HfZrO4 in Pc, Al on Zr's site next to Si on Hf's site, polar orthorhombic phase, Hf and Zr in alternate (001) planes, charge 0, spin 1/2, about C1 symmetry, nucleus: Hf with 7 O at 2.09 to 2.25 Å, 3.66 Å from the atom with the most spin by r2SCAN on HSE06 geometries (remark: a lower, rearranged state exists; the isotropic part lacks core polarization) => ¹⁷⁷Hf isotropic hyperfine parameter a<sub>iso</sub> -8.89 MHz, ¹⁷⁷Hf anisotropic hyperfine parameter b (A∥ = a + 2b) 0.21 MHz
hafnon (HfSiO<sub>4</sub>), fluorine-titanium pair (F<sub>O</sub>–Ti<sub>Hf</sub>), charge -1, spin 1, about Cs symmetry, nucleus: Hf with 8 O at 2.10 to 2.31 Å, 3.55 Å from the atom with the most spin by r2SCAN on HSE06 geometries (remark: hardly checked against measurements for such a metal; the isotropic part lacks core polarization) => ¹⁷⁷Hf isotropic hyperfine parameter a<sub>iso</sub> 6.61 MHz, ¹⁷⁷Hf anisotropic hyperfine parameter b (A∥ = a + 2b) -0.17 MHz
monoclinic HfO2 in P21/c, Ba on Hf's site next to Sn on Hf's site, charge -1, spin 1/2, about C1 symmetry, nucleus: Hf with 7 O at 1.98 to 2.34 Å, 2.23 Å from the atom with the most spin by DFT-HSE06 (remark: the isotropic part lacks core polarization) => ¹⁷⁷Hf isotropic hyperfine parameter a<sub>iso</sub> -20.5 MHz, ¹⁷⁷Hf anisotropic hyperfine parameter b (A∥ = a + 2b) -0.65 MHz
3C-GaP, substitutional hafnium impurity at the gallium site, charge 0, spin 1/2, about D2 symmetry, nucleus: Hf with 4 P at 2.49 Å, part of the defect and with the most spin by DD-PBE0 on HSE06 geometries (remark: hardly checked against measurements for such a metal; the orbital term is left out, and may be large; the isotropic part lacks core polarization) => ¹⁷⁷Hf isotropic hyperfine parameter a<sub>iso</sub> -0.18 MHz, ¹⁷⁷Hf anisotropic hyperfine parameter b (A∥ = a + 2b) 8.58 MHz